Calculated properties

| Formula | Symmetry | Case | Functional | Remark | Result |
|---|---|---|---|---|---|
| Sr4In2Hg6Sn3Ge5 | #42 | - | r²SCAN+SOC | doubtful: it includes the strain energy of another functional's geometry | formation energy per atom -0.32 eV/atom |
| Ba3Mo2O9 | #166 | - | HSE06 | - | formation energy per atom -2.60 eV/atom |
| Na5InF8 | #166 | initial space group R-3m | WC | doubtful: it includes the strain energy of another functional's geometry | formation energy per atom -2.68 eV/atom |
| MoGa2 | #180 | biaxial ε∥ = +1.5%, (0001) plane | r2SCAN | - | cell volume per atom 18.3 Å3/atom |
| alpha-MoB2 | #191 | biaxial ε∥ = -1.5%, (11-20) plane | WC | - | N(E) within ~0.2 eV of EF 0.476 states/eV per atom; average vF 6.607 10⁵ m/s; strain energy Es 8.140 meV per atom; mean in-plane normal stress in the tension-positive convention -10.04 GPa |
| Ti2Te3 | R-3 | +1.5% biaxial strain in the (10-10) plane | PBEsol | - | N(E) within ~0.2 eV of EF 0.705 states/eV per atom; strain energy Es 3.991 meV per atom; mean in-plane normal stress in the tension-positive convention 1.719 GPa |
| Sc2Si4O11 | #2 | +0.8% axial strain in the [100] direction | G0W0+BSE | - | binding energy E_bind of the lowest momentum-direct exciton 1.738 eV; optical gap (lowest bright exciton) 6.346 eV; n_BSE(589 nm) 1.619 |
| NbVI6 | #162 | +1.5% axial strain in the [11-20] direction | rev-vdW-DF2 | - | cell volume per atom 35.0 Å3/atom |
| MgLa2SiO6 | #148 | biaxial ε∥ = -2.4%, (0001) plane | HSE06 | - | out-of-plane strain ε⊥ for the (0001) orientation 1.434 % |
| CuMn2NbO6 | #146 | - | optPBE-vdW | - | total magnetic moment per atom 0.20 μB/atom |
| Cd2Hg4S3Se3 | #8 | - | PET-MAD-S 1.6 (machine-learned potential) | - | formation energy per atom -0.42 eV/atom |
| In3Al2PSb4 | #5 | biaxial ε∥ = -3%, (001) plane | GW (G0W0@r²SCAN) | - | calculated lowest direct band-gap energy E_dir 1.446 eV |
| Mo2C | #62 | using the Nb2C cell parameters | PBEsol | - | N(E) within ~0.4 eV of EF 0.663 states/eV per atom |
| Mg4ZnTe5 | #160 | - | r2SCAN | - | mh* (harmonic average over directions) 0.421 m₀ |
| Sc5RuPd4 | #123 | - | PBEsol | - | cell volume per atom 17.1 Å3/atom |
| Ge4SSeTe2 | Cmmm | - | PET-OMAD-S (machine-learned potential) | - | Hill-averaged shear modulus GH 30.33 GPa; Young's modulus E in the Hill approximation 77.90 GPa; Poisson's ratio (Voigt–Reuss–Hill average) 0.284; longitudinal sound speed in the polycrystalline material 4.136 km/s; transverse wave speed cT in a polycrystalline solid 2.271 km/s; Debye temperature (elastic) 264.4 K |